{"compound": "4H SiC(11-20)/orthorhombic ZnSiN2(010)", "method": "r2SCAN+rVV10", "work of separation W_sep [J/m²]": 4.67, "shortest interfacial contact distance [Å]": 1.77, "dipole potential step across the interface [eV]": 0.847}
{"compound": "rhombohedral Al2O3(0001)/cubic PbTe(111)", "method": "r2SCAN+rVV10", "work of separation W_sep [J/m²]": 1.03, "shortest interfacial contact distance [Å]": 2.44, "dipole potential step across the interface [eV]": 0.249}
{"compound": "cubic BaF2(110)/P-AuBr(001)", "method": "r2SCAN+rVV10", "work of separation W_sep [J/m²]": 0.234, "shortest interfacial contact distance [Å]": 2.98, "dipole potential step across the interface [eV]": -0.167}
{"compound": "P-3m1 CaMg2Sb2(10-11) on C2/c Ta2O5(100)", "method": "r2SCAN+rVV10", "work of separation W_sep [J/m²]": 0.919, "shortest interfacial contact distance [Å]": 2.06, "dipole potential step across the interface [eV]": -0.688}
{"compound": "Fm-3m Na2S(111) on P-3m1 Sm2O2Se(01-11)", "method": "r2SCAN+rVV10", "work of separation W_sep [J/m²]": 0.458, "shortest interfacial contact distance [Å]": 2.23, "dipole potential step across the interface [eV]": -1.10}
{"compound": "ferroelectric orthorhombic HfO2(110)/orthorhombic BaZnOS(010)", "method": "r2SCAN+rVV10", "work of separation W_sep [J/m²]": 1.05, "shortest interfacial contact distance [Å]": 2.47, "dipole potential step across the interface [eV]": -0.989}
{"compound": "cubic KBr(100)/NaCl-type TmN(100)", "method": "r2SCAN+rVV10", "work of separation W_sep [J/m²]": 0.326, "shortest interfacial contact distance [Å]": 3.27, "dipole potential step across the interface [eV]": -0.899}
{"compound": "hexagonal TaS2(0001)/cubic ScAs(100)", "method": "r2SCAN+rVV10", "work of separation W_sep [J/m²]": 0.712, "shortest interfacial contact distance [Å]": 2.75, "junction contact potential [eV]": 1.70}
{"compound": "4H SiC(11-20) on Pna21 MgSiN2(010)", "method": "r2SCAN+rVV10", "work of separation W_sep [J/m²]": 4.34, "shortest interfacial contact distance [Å]": 1.79, "dipole potential step across the interface [eV]": 1.96}
{"compound": "P63mc AlN(10-10) on P3121 Se(10-10)", "method": "r2SCAN+rVV10", "work of separation W_sep [J/m²]": 0.770, "shortest interfacial contact distance [Å]": 1.99, "dipole potential step across the interface [eV]": 0.0106}
{"compound": "cubic HfC(100)/hexagonal HfB2(10-11)", "method": "r2SCAN+rVV10", "work of separation W_sep [J/m²]": 2.48, "shortest interfacial contact distance [Å]": 1.67, "junction contact potential [eV]": -0.235}
{"compound": "C2/m Sr2Ru3O10(10-1) on Fm-3m ScS(100), fit 2", "method": "r2SCAN+rVV10", "work of separation W_sep [J/m²]": 4.91, "shortest interfacial contact distance [Å]": 1.90, "junction contact potential [eV]": 2.56}
{"compound": "Pnma Pd3B(010) on Pmc21 AlGaN2(100) [wurtzite (11-20)]", "method": "r2SCAN+rVV10", "remark": "this method failed a lab check: work of separation", "work of separation W_sep [J/m²]": 2.16}
{"compound": "orthorhombic MoO3(100)/tetragonal AlInP2(100) [zincblende (110)]", "method": "r2SCAN+rVV10", "work of separation W_sep [J/m²]": 0.840, "shortest interfacial contact distance [Å]": 1.67, "dipole potential step across the interface [eV]": 0.969}
{"compound": "hexagonal BaAgSb(10-10)/cubic GaN(110)", "method": "r2SCAN+rVV10", "work of separation W_sep [J/m²]": 0.858, "shortest interfacial contact distance [Å]": 2.29, "dipole potential step across the interface [eV]": -0.564}
{"compound": "C-type Lu2O3(110)/monoclinic ScTaO4(110)", "method": "r2SCAN+rVV10", "work of separation W_sep [J/m²]": 2.90, "shortest interfacial contact distance [Å]": 1.98, "dipole potential step across the interface [eV]": -1.57}
{"compound": "Fm-3m TiC(100) on Pnma Mg2SiO4(100)", "method": "r2SCAN+rVV10", "remark": "this method failed a lab check: work of separation", "work of separation W_sep [J/m²]": 1.15}
{"compound": "Cmc21 Gd3GaO6(110) on P4/mmm K2PdCl4(201)", "method": "r2SCAN+rVV10", "work of separation W_sep [J/m²]": 0.536, "shortest interfacial contact distance [Å]": 2.53, "dipole potential step across the interface [eV]": 0.926}
{"compound": "rhombohedral CdCl2(0001)/orthorhombic SiS2(110)", "method": "r2SCAN+rVV10", "work of separation W_sep [J/m²]": 0.125, "shortest interfacial contact distance [Å]": 3.28, "dipole potential step across the interface [eV]": 0.0263}
{"compound": "P63/mmc Co(10-10) on P63/mmc Re(10-11), fit 3", "method": "r2SCAN+rVV10", "work of separation W_sep [J/m²]": 5.45, "shortest interfacial contact distance [Å]": 2.42, "junction contact potential [eV]": -0.288}
{"compound": "B1 KI(100)/orthorhombic GeSe(001)", "method": "r2SCAN+rVV10", "work of separation W_sep [J/m²]": 0.169, "shortest interfacial contact distance [Å]": 3.40, "dipole potential step across the interface [eV]": -0.362}
{"compound": "body-centered cubic Mo(100)/tetragonal WSi2(001), coincidence cell 2", "method": "r2SCAN+rVV10", "work of separation W_sep [J/m²]": 5.74, "shortest interfacial contact distance [Å]": 2.67, "junction contact potential [eV]": -0.690}
{"compound": "cubic NaBr(110)/tetragonal ZnSnAs2(110), coincidence cell 2", "method": "r2SCAN+rVV10", "work of separation W_sep [J/m²]": 0.604, "shortest interfacial contact distance [Å]": 2.82, "dipole potential step across the interface [eV]": -0.956}
{"compound": "cubic Li2S(110)/tetragonal ZnGeAs2(101), coincidence cell 2", "method": "r2SCAN+rVV10", "work of separation W_sep [J/m²]": 0.587, "shortest interfacial contact distance [Å]": 2.32, "dipole potential step across the interface [eV]": -0.740}